Simulation summary

GW (G0W0 from PBE) predicts that In2AlP2As in P3m1, no. 156 (at 0.5 GPa) has a computed direct band gap of 1.427 eV.
LDA (VWN) predicts that TeI2 (tellurium diiodide) in P4_2/mnm, no. 136 (at 1 GPa) has a computed direct band gap of 0.597 eV.
Experiment gives LaGaO3 (orthorhombic perovskite, Pnma) a band gap of 4.4 eV. GW (G0W0 from PBE) gives LaGaO3 in Pm-3m a computed direct band gap of 4.767 eV.
HSE06@PBE gives Rb2PbSnI6 in P4/mmm, no. 123 a computed direct band gap of 1.296 eV.
r²SCAN gives HfZrO4 (HZO) in I-4m2, no. 119 a computed direct band gap of 4.846 eV.
GGA-PBEsol predicts that HfZr3O8 in Pmm2, no. 25 (+2.25% shear strain between [100] and [010]) has a computed direct band gap of 4.134 eV.
r²SCAN gives ZnGaAlO4 in Imma a computed direct band gap of 3.946 eV.
PBEsol0 predicts that CaSc2Si2O8 in P-3c1 (on the lattice of CaGa2Si2O8) has a computed direct band gap of 7.215 eV.